Calculations on Ni3Pt2Ga8 [Cmmm] with r2SCAN meta-GGA yield a reflectance (λ = 450 nm) of 48 %, a reflectance (λ = 550 nm) of 51 %, a reflectance (λ = 633 nm) of 59 % and a reflectance (λ = 650 nm) of 62 %. With r2SCAN meta-GGA, we obtain for Rh6SrGe4 [P-6m2, no. 187] a reflectance (λ = 450 nm) of 50 %, a reflectance (λ = 550 nm) of 53 %, a reflectance (λ = 633 nm) of 56 % and a reflectance (λ = 650 nm) of 55 %. Calculations on RhAuZn2 [P4/mmm] with r2SCAN meta-GGA yield a reflectance (λ = 450 nm) of 49 %, a reflectance (λ = 550 nm) of 62 %, a reflectance (λ = 633 nm) of 66 % and a reflectance (λ = 650 nm) of 67 %. With r2SCAN meta-GGA, we obtain for AuMnLaGe2 [I-4m2, no. 119] a reflectance (λ = 450 nm) of 51 %, a reflectance (λ = 550 nm) of 50 %, a reflectance (λ = 633 nm) of 45 % and a reflectance (λ = 650 nm) of 45 %.